bare W(110), surface W atom (bonded to 10 W, and to P of the adsorbate; level with the adsorbate-free surface's top heavy atom; one of 3 alike) beside reacted PCl3 (split into P (on W) and 3 × Cl (on W)), coverage 0.88 per nm² by PBEsol ΔSCF on r2SCAN+rVV10 geometries (remark: its lab check passed, but had no case like this; other products may be lower) → core-level W 4f7/2 binding energy (from the Fermi level, calibrated to one measured line) 31.22 eV, core-level W 4f7/2 binding-energy shift (relative to the substrate's own line) -0.17 eV
clean (0001) surface of β-Si$_3$N$_4$, W atom (in F3W; bonded to 3 F, and to 3 N of the surface) of the adsorbed product of the step WF5* → WF4* + F* (earlier: WF6 dissociates at its bond to F), areal coverage of 0.67 per square nanometer by PBEsol ΔSCF on r2SCAN+rVV10 geometries (remark: its lab check passed, but had no case like this; the surface is metastable, as it has a lower form; its calibration, in a metal, may not carry over; the product may have lower forms; less sure, as electrons probably drifted into a level that the hole pulls down; less sure for a transition metal in a compound) → core-level W 4f7/2 binding energy (from the vacuum level of the adsorbate-free surface, calibrated to one measured line) 40.45 eV
(010)-oriented monoclinic HfO$_2$ between (110)-oriented tungsten electrodes with an additional 5.6 oxygen atoms per square nanometre, W atom (bonded to 1 O at 1.99 Å and 10 W at 2.64 to 3.28 Å; 2.3 Å from the defect's centre; in the electrode's outer plane) at an O vacancy (1.8 Å into the monoclinic HfO2(010) from the electrode's outer plane) in a stack by LAK ΔSCF on r2SCAN geometries (remark: atoms' shifts narrowly missed their lab check; one small model of the interface) → core-level W 4f7/2 binding energy (from the Fermi level, calibrated to one measured line) 31.39 eV, core-level W 4f binding-energy shift (relative to the mean line inside the electrode without the defect) 0.23 eV
bare, unpassivated (10$\bar{1}$0) AlN, W atom (bonded to 6 C) of intact adsorbed W(CO)6, areal coverage of 1.08 per square nanometer by HSE06 ΔSCF on r2SCAN+rVV10 geometries (remark: its lab check passed, but had no case like this; its calibration, in a metal, may not carry over; at best metastable, as a reacted form is lower; a bond of the surface opens; less sure for a transition metal in a compound) → core-level W 4f7/2 binding energy (from the vacuum level of the adsorbate-free surface, calibrated to one measured line) 35.32 eV
(0001) face of ruthenium with 25% of its hcp hollows filled by oxygen in a 2×2 superstructure, W atom (in F5W; bonded to 5 F, and to O of the surface) of the adsorbed product of the step WF6 → WF5* + F*, areal coverage of 0.99 per square nanometer by RPBE ΔSCF on r2SCAN+rVV10 geometries (remark: its lab check passed, but had no case like this; its calibration, in a metal, may not carry over; the product may have lower forms; less sure for a transition metal in a compound) → core-level W 4f7/2 binding energy (from the Fermi level, calibrated to one measured line) 34.32 eV
bare, unpassivated (100) TiN, W atom (in Cl4W; bonded to 4 Cl, and to N and Ti of the surface) of reacted WCl6 (split into Cl4W (on N and Ti) and 2 × Cl (on Ti)), areal coverage of 0.86 per square nanometer by PBEsol ΔSCF on r2SCAN+rVV10 geometries (remark: its lab check passed, but had no case like this; its calibration, in a metal, may not carry over; other products may be lower; less sure for a transition metal in a compound) → core-level W 4f7/2 binding energy (from the Fermi level, calibrated to one measured line) 31.89 eV
a-InGaZnO$_4$ with OH coverage of 6.9 nm⁻², W atom (in F4W; bonded to 4 F, and to 2 O of the surface) of the adsorbed product of the step O-H* + O-WF5* → (O)2WF4* + HF (earlier: WF6 binds at O-H and loses F as HF), areal coverage of 0.86 per square nanometer by PBEsol ΔSCF on r2SCAN+rVV10 geometries (remark: its lab check passed, but had no case like this; one small patch, and a learned potential made the glass; the surface is metastable, as it has a lower form; its calibration, in a metal, may not carry over; the product may have lower forms; less sure, as electrons probably drifted into a level that the hole pulls down; functionals disagree widely; less sure for a transition metal in a compound) → core-level W 4f7/2 binding energy (from the vacuum level of the adsorbate-free surface, calibrated to one measured line) 41.03 eV
fluorinated monoclinic HfO2(-111), with 18.3 F per nm², W atom (bonded to 6 F) of intact adsorbed WF6, coverage 0.76 per nm² by r2SCAN ΔSCF on r2SCAN+rVV10 geometries (remark: its lab check passed, but had no case like this; the surface is metastable, as it has a lower form; its calibration, in a metal, may not carry over; a bond of the surface opens; less sure, as electrons probably drifted into a level that the hole pulls down; functionals disagree widely; less sure for a transition metal in a compound) → core-level W 4f7/2 binding energy (from the vacuum level of the adsorbate-free surface, calibrated to one measured line) 45.76 eV